Calculated properties

Task: estimate the HISS result for the As2 Ga3 In2 N3(010) surface [#8] (thickness t = 5.4 Å).
Answer: electron affinity 4.08 eV

Task: estimate the vdW-DF2 result for the Ge2 Se2 Sn1 Te1(010) surface [#36] (thickness t = 9.1 Å).
Answer: electron affinity 4.07 eV

Q: What does DFT (LDA) give for the (11-20) surface of ZnAlAsS [R3m] (9.8 Å film)?
A: The electron affinity is 4.17 eV.

Task: estimate the DFT-PBEsol result for the Cd2 Hg1 Mg2 S5(010) surface [#8] (thickness t = 4.1 Å).
Answer: electron affinity 3.80 eV

Q: What does DFT-PBEsol give for the (010) surface of MgHgZnTe3 [Cm] (8.9 Å film)?
A: The electron affinity is 3.77 eV.

Task: estimate the HSE12 result for a sheet of Ge2 Se10 Sn3 [#12] (1L).
Answer: electron affinity 5.35 eV

Q: What does r2SCAN-L give for a (11-20) film of Ba1 Ge1 Zn1 (about 9 Å thick, with calcium in place of the outermost barium)?
A: The electron affinity is 3.72 eV.

Q: What does BEEF-vdW give for the Fr1 Li1 Mg1 Te2(100) surface [#119] (thickness t = 13.9 Å)?
A: The electron affinity is 3.17 eV.

Task: estimate the HISS+SOC result for the (100) surface of In2AlAs2Sb [I-4m2] (10.8 Å film).
Answer: electron affinity 3.99 eV

Q: What does mBEEF give for a sheet of VS2 [Cmce] (3 layers) (remark: doubtful)?
A: The electron affinity is 5.95 eV.

Task: estimate the DFT-r2SCAN result for the Al1 In1 P1 Sb1(11-20) surface [#160] (thickness t = 8.4 Å).
Answer: electron affinity 3.92 eV

Q: What does DFT (LDA) give for the (010) surface of Ga6P5Sb [Cm] (11.7 Å film)?
A: The electron affinity is 4.49 eV.

Q: What does EV93 give for the lithium oxide(101) surface [#136] (thickness t = 10.0 Å)?
A: The electron affinity is 1.15 eV.

Q: What does DFT-HSE06 give for the (001) surface of IrSbTe [P213] (12.8 Å film)?
A: The electron affinity is 4.34 eV.

Q: What does DFT (LDA) give for a sheet of Ga6 S1 Se5 [#8] (2 ML) (remark: doubtful)?
A: The electron affinity is 4.34 eV.

Task: estimate the DFT (LDA) result for a sheet of Cl2 Ge1 Y2 [#164] (2 ML).
Answer: electron affinity 4.68 eV

Task: estimate the WC result for the Ge1 Si1(010) surface [#8] (slab thickness 3.9 Å, H-passivated).
Answer: electron affinity 2.80 eV

Q: What does DFT-r2SCAN give for Zn_Cd[0] in a sheet of Cd1 Se3 Zn2 (36 atoms per supercell)?
A: The electron affinity is 3.82 eV.

Task: estimate the DFT-PBEsol result for the Bi1 Cu1 Sr1(11-20) surface [#160] (thickness t = 9.1 Å).
Answer: electron affinity 3.32 eV

Q: What does DFT-r2SCAN give for a sheet of Al1 Ga1 Se3?
A: The electron affinity is 3.92 eV.

Q: What does PBEsol+D3(BJ) give for the Ba1 Sr1 Te2(11-20) surface [#160] (thickness t = 4.7 Å)?
A: The electron affinity is 1.77 eV.

Q: What does optB86b-vdW give for the silica(001) surface [#14] (thickness t = 4.1 Å)?
A: The electron affinity is 2.88 eV.
As measured, SiO2 (amorphous) has an electron affinity of 0.9 eV (300 K, approximate).

Q: What does DFT-r2SCAN give for the Al3 In1 P3 Sb1(11-20) surface [#160] (thickness t = 10.1 Å)?
A: The electron affinity is 4.35 eV.

Task: estimate the HISS result for a sheet of S1 Se3 Sn2 [#8] (2 ML) (remark: doubtful).
Answer: electron affinity 5.07 eV